Calculated properties

When FrCsPb₂F₆ [Fm3̄m] (-1.6% biaxial strain in the (111) plane) is calculated with HSE06, the lowest zone-centre optic mode frequency (negative when imaginary) is -67.27 1/cm.